Formula & Space group & System & Theory & Result \\
\hline
monoclinic ferric arsenate & - & (010) facet & r2SCAN+U & γ$_{surf}$ 0.8 J m-2 \\
Mg$_{4}$Pd$_{5}$PtP$_{6}$ & Immm & - & r²SCAN & E$_{f}$ -0.6 eV/atom \\
Ag2CeK2S4 & No. 12 & - & r2SCAN+rVV10 & mass density 4.32 g/cm³; signed distance to the hull of all other phases (positive above) -16 meV per atom; cohesive energy (E$_{coh}$) 4.06 eV/atom \\
1T-VCl2 & P-3m1 & (0001) surface & r2SCAN+rVV10 & γ$_{surf}$ 0.1 J m-2 \\